Ni_Pd^{×} in VPdNi6 in P4/mmm (32-atom cell) was studied in optPBE-vdW, where its DOS near EF (about ±0.4 eV) equals 1.425 states/eV per atom, its spin polarisation of the electronic states near the Fermi level equals -4.82 %, its net magnetic moment of the simulation cell (spin only) equals 1.076 Bohr magnetons and its largest on-site spin moment equals 0.133 Bohr magnetons.
Within DFT (r2SCAN), Al_In^{×} (site 4 of 4) in In2AlPSb2 in P3m1 (48-atom cell, from the pure elements) is found to have a formation energy of -0.4 eV.
Ni2Al5 in C2/c was studied in HSE03, where its DOS near EF (about ±0.4 eV) equals 0.251 states/eV per atom.
Within hybrid DFT (HSE06), MgRh2Zn2 in P4/mbm is found to have a computed Eg of 0.0 eV.
Within hybrid DFT (HSE06), Ba3Cu2O5 in Immm is found to have a DOS near EF (about ±0.2 eV) of 0.143 states/eV per atom.
Within r2SCAN+SOC, the (010) surface of Pd2B in Pnnm (10.2 Å film) (remark: doubtful: it includes the strain energy of another functional's geometry) is found to have a surface energy γ of 1.7 J m-2.
Within PBEsol+DMFT, a neutral Fe vacancy (12-fold site) in Fe7GaN2 in Fm-3m (40-atom cell) is found to have a long-time d-shell moment in the paramagnet (maximum over sites) of 2.727 Bohr magnetons and a max. d-shell μ_inst of 2.901 Bohr magnetons.
As_Te (site 3 of 3) in Hg5SSeTe3 in Cm (1 in 9) was studied in hybrid DFT (HSE06), where its computed energy gap between occupied and unoccupied states equals 0.000 eV.